DFT results

MgZn2Hg2Se2Te3 (P1, triclinic) by EV93 -> CBM effective mass 0.10 m_0
ordered MgAs0.75P1.25 (P1, triclinic) by r2SCAN -> CBM effective mass 0.50 m_0
ordered Mg0.5Cd0.5S (Cm, monoclinic) by r2SCAN -> CBM effective mass 0.23 m_0
Sr2Pb4Te3Se3 (C2/m, monoclinic) by mBEEF -> CBM effective mass 0.19 m_0